DFT results

zircon-type HfSiO4, nitrogen–silicon defect pair (NO–SiHf), charge 0, Cs symmetry, local vibrational mode: the 2nd highest of 3, mostly of atoms other than the defect's Si and N, in a phonon gap
functional: PBEsol at r2SCAN's lattice
remark: its lab check passed, but had no case like this; may depend on the cell's size and k-points
ν_harm: 788 cm^-1

bare GaN(10-10), band of the antisymmetric C-H stretch of CH3 bonded to Si (the 2nd highest in wavenumber of 3 such; 2 modes per cell) at the reacting site after the step SiMe3(NMe2) → SiMe3* + NMe2*, 1.0 nm² cell
functional: rev-vdW-DF2
remark: the product may have lower forms
intensity-weighted band center in the harmonic approximation: 3009 cm^-1

hydroxylated m-HfO2(-111) with 2.3 terminal and 2.3 bridging OH groups per nm², band of the antisymmetric Ga-C stretch of CH2 bonded to C and Ga (one mode per cell) at the reacting site after the step O-H* + GaEt3 → O-GaEt2* + C2H6, 1.3 nm² cell
functional: PBEsol
remark: such values missed their lab check in r2SCAN+rVV10; the product may have lower forms
ν̃_harm: 555 cm^-1

otherwise hydrogen-terminated Si(110) surface, band of the Si-H stretch of SiH bonded to three Si (2 modes per cell) beside the reacting site before the step Ga(CH3)3(g) → Ga(CH3)2* + CH3* (at two bonded surface atoms (bare Si and bare Si)), 1.3 nm² cell
functional: rev-vdW-DF2
intensity-weighted band center in the harmonic approximation: 2080 cm^-1

low-cristobalite SiO2(101) (single-silanol coverage: 4.9 nm⁻²), band of the bend of OH bonded to Si (mixed with the motion of the slab's own bonds; the lower in wavenumber of 2 such; one mode per cell) at the reacting site after the step O-HfCl3* + N2H4 → O-HfCl2(NHNH2)* + HCl (earlier: HfCl4 binds at O-H and loses Cl as HCl), 1.6 nm² cell
functional: PBEsol
remark: such values missed their lab check in r2SCAN+rVV10; another conformer than in r2SCAN+rVV10; the product may have lower forms; less sure, as it couples to atoms that were held
ν̃_harm: 865 cm^-1

amorphous InGaZnO4 with 6.9 OH per nm², band of the W-F stretch of F bonded to W (the highest in wavenumber of 3 such; one mode per cell) at the reacting site before the step O-WF5* + H2O → O-WF4(OH)* + HF (earlier: WF6 binds at O-H and loses F as HF), 1.2 nm² cell
functional: rev-vdW-DF2
remark: such values missed their lab check in r2SCAN+rVV10; one small patch, and a learned potential made the glass
ν̃_harm: 648 cm^-1

CuAu-type InGaAs2, vacancy–hydrogen defect pair (V_In–H_i), In and Ga in alternate (001) planes (the real alloy is mostly random), charge -1, Cs symmetry, local vibrational mode: the 3rd highest of 3, a bend or wag of H across its bond to As
functional: RPBE at r2SCAN's lattice
harmonic mode frequency ω (64-site supercell, Brillouin zone sampled at one point): 502 cm^-1

bixbyite In2O3, aluminum–nitrogen defect pair (AlIn–NO), charge 0, C1 symmetry, local vibrational mode: the 3rd highest of 3, in a phonon gap
functional: PBEsol at r2SCAN's lattice
remark: its lab check passed, but had no case like this
ν_harm: 265 cm^-1

HfZrO4 (Pc), silicon–oxygen defect pair (Si_Hf–O_i), polar orthorhombic phase, Hf and Zr in alternate (001) planes, charge -2, at a 3-fold site of O, C1 symmetry, local vibrational mode: the 3rd highest of 3 found about its light atoms, mostly of atoms other than the defect's O and Si
functional: r2SCAN
remark: its lab check passed, but had no case like this; may lie within the host's longitudinal optical band
ν_harm: 819 cm^-1
harmonic wavenumber for ²⁸Si → ³⁰Si isotopic substitution at the Si atom of the defect: 818 cm^-1
harmonic LVM frequency (¹⁸O instead of ¹⁶O on one atom 2.44 Å away from the defect oxygen): 806 cm^-1

hexagonal La2O3 (P-3m1), Zr on La's site next to interstitial H, charge +2, C1 symmetry, local vibrational mode: the 2nd highest of 3 found about its light atoms, a bend or wag of H across its bond to O
functional: HSE06 at r2SCAN's lattice
remark: the structure may be metastable in r2SCAN; further local modes may be missing
ν_harm: 1125 cm^-1

O/Mo(110) (2×1), 0.5 ML in threefold hollow sites, band of the antisymmetric Mo-N stretch of NH bonded to two Mo and N (mixed with the skeletal bend at NH bonded to two Mo and N; one mode per cell) at the reacting site after the step N2H4 → NHNH2* + H* (N2H4 dissociates at a bond to H), 1.1 nm² cell
functional: PBEsol
remark: such values missed their lab check in r2SCAN+rVV10; the product may have lower forms
ν̃_harm: 440 cm^-1

pristine (0001) face of beta-Si3N4, band of the symmetric Si-C stretch of CH3 bonded to Si (one mode per cell) at the reacting site after the step SiMe3(NMe2) → SiMe3* + NMe2*, 1.5 nm² cell
functional: PBEsol
remark: such values missed their lab check in r2SCAN+rVV10; the product may have lower forms
ν̃_harm: 668 cm^-1

4H-SiC, magnesium–carbon defect pair (Mg_Si–C_i), 4H polytype, charge +1, Cs symmetry, local vibrational mode: the 2nd highest of 8
functional: HSE06 at r2SCAN's lattice
remark: may lie within the host's longitudinal optical band
ν_harm: 996 cm^-1

monoclinic ZrO2 (P2_1/c), carbon–germanium defect pair (CO–GeZr), charge +4, at a 3-fold site of O, C1 symmetry, local vibrational mode: the 3rd highest of 3
functional: PBEsol at r2SCAN's lattice
remark: its lab check passed, but had no case like this
ν_harm: 860 cm^-1

zinc-blende InP (F-43m), interstitial P, charge +1, Cs symmetry, local vibrational mode: the 6th highest of 7 found about its light atoms, mostly of atoms other than the defect's P, in a phonon gap
functional: r2SCAN
remark: its lab check passed, but had no case like this
ν_harm: 257 cm^-1

clean Ir(111), band of the torsion of CH3 bonded to N (mixed with the skeletal bend at Ti bonded to three Ir and three N; 5 modes per cell) at the reacting site after the step Ti(NMe2)4 → Ti(NMe2)3* + NMe2*, 1.0 nm² cell
functional: PBEsol
remark: such values missed their lab check in r2SCAN+rVV10; the product may have lower forms
intensity-weighted band center in the harmonic approximation: 320 cm^-1